Computed values

| Crystal | Symmetry | Functional | Spin splitting ΔE$_{VB}$ [meV] | Linear spin-splitting coefficient for holes [eV Å] | Magnitude of the conduction-band spin splitting [meV] | Spin-splitting coefficient α$_{CB}$ [eV Å] |
|---|---|---|---|---|---|---|
| Na$_{3}$In$_{3}$HfS$_{8}$ | R$\bar{3}$m | r2SCAN + SOC | 0.00 | 0.00 | 0.00 | 0.00 |